First-principles data

(100)-oriented LiF surface, reaction Li(CF3COO)* → Li vacancy + Li(CF3COO)(g) at a top Li atom (originally bonded to 5 F), 1.18 nm² cell / rev-vdW-DF2//r2SCAN+rVV10 (remark: not checked against measurements) / energy cost of releasing the etch product from the surface into the gas phase: 2.88 eV
gaseous Li(O2CH), name: (formato)lithium / binary-encounter-Bethe (BEB) theory on G0W0 levels//ωB97X-D3(BJ) (remark: not checked against measurements) / 100 eV total electron ionisation (EI) cross-section: 7.00 Å² / 200 eV total electron ionisation (EI) cross-section: 5.87 Å² / 500 eV total electron ionisation (EI) cross-section: 3.62 Å² / 1000 eV total electron ionisation (EI) cross-section: 2.24 Å²
amorphous gallium zinc oxide (Ga:Zn = 5:1 in atomic ratio) with interstitial oxygen, at a site where it rests at charge 0 as a peroxide ion, with O bonded to Ga at 1.98 Å, Zn at 2.02 Å, and O bonded to Ga at 1.89 Å, Zn at 2.06 Å / HISS (remark: a learned potential made the glass; not checked against measurements, and a related check on crystals missed; a single hole may be bound too weakly; one site in one model; includes a lasting rearrangement of the glass) / charge-state transition level (0/-) under the CBM: 1.44 eV / charge-state transition level (0/-) referenced to the VBM: 3.00 eV
AlN, layered hexagonal, buckling suppressed by constraint, cation-site dopants Sr (12.5%) and Ge (12.5%), stress-free, one quasi-random Al36Sr6Ge6N48 cell / r2SCAN+rVV10 / ECN of N: 3.8 / average first-shell bond length of N: 1.953 Å
Si-Si bond oxidation of SiH(OSiH3)2-SiH3 (cluster model of silicon's native oxide) by H2O2 with HCl in aqueous solution, 3 further explicit waters, etchant at 1 mol/L, its parts already together, one-step oxidation / PBE0-D3(BJ)/SMD//B3LYP-D4 (remark: this method missed its lab check; the change with temperature is unreliable) / log10(k_Eyring/s⁻¹) per bond at 80 °C with 1 mol/L pre-associated etchant: -4.8
C_O + H near the interface of amorphous SiO2 on amorphous InGaZnO4, 6.7 Å into the amorphous InGaZnO4 from interface 2 / HISS (remark: one site in one model; includes a wider rearrangement of the stack; an unsure charge correction; the passivant doesn't stay bonded at the defect; not checked against measurements) / energy released on binding a free H atom, with the defect in charge state +5 both before and after: 4.69 eV
amorphous InGaZnO_x (In/Ga/Zn molar ratio 2/1/3), O atom (bonded to 1 In, 1 Ga and 1 Zn; 2.86 Å from the defect) at an O vacancy (charge 0; the missing O was bonded to 1 Ga and 2 Zn; nearest metals Ga at 1.4 Å, Zn at 1.5 Å, Zn at 2.1 Å, Zn at 3.1 Å and In at 3.5 Å) / r2SCAN meta-GGA (remark: such values missed their lab check; a learned potential made the glass) / electric quadrupole coupling constant C_Q of the O-17 nucleus: 3.21 MHz / quadrupolar asymmetry: 0.52
reaction Si(OH)F2-OH + F⁻ (Si–O cleavage, aq), 3 further explicit waters, etchant at 1 mol/L, an alternative to the lowest path found, associative path / PBE0-D3(BJ)/SMD//B3LYP-D4 (remark: this method missed its lab check) / Gibbs energy of activation at 25 °C taken as the largest increase from the reactants or any preceding minimum: 76.8 kJ mol⁻¹